ZnSiAs2 (No. 160) | vdW-DF-cx | density of states within about 0.2 eV of the Fermi level: 0.130 states/eV per atom
ordered Cs0.5K0.5Br0.5I0.5 (No. 160), +1% uniaxial strain along [0001] | HSE06+BSE | refractive index at 589 nm with excitons: 1.884
AgScMnCl6 (P312) | r²SCAN | hole mass (harmonic mean over directions): 1.212 m_e | largest spin moment on one atom: 4.554 μB
Cu3TaSe3Te (No. 160) | r2SCAN+SOC | calculated band gap: 1.50 eV
Rb2HfCl6 (P-3m1) | PBEsol | lowest optical phonon at the zone centre (negative if imaginary): 25.64 cm⁻¹ | mean electronic relative permittivity: 3.061 | long-wavelength refractive index (mean over directions): 1.750 | birefringence (extraordinary less ordinary index): -0.029
In2Se5 (I4/m) | r²SCAN | hole mass (harmonic mean over directions): 0.702 m_e
Cr2Ir (No. 63) | r²SCAN | lattice constant a: 3.686 Å | lattice constant b: 11.34 Å | lattice constant c: 3.598 Å | density: 13.08 g/cm³ | mean distance to the nearest neighbour: 2.546 Å | shortest distance from Cr to its first shell of neighbours: 2.484 Å
RbK2TlBr4 (No. 10) | DD-RSH-CAM | calculated band gap: 6.20 eV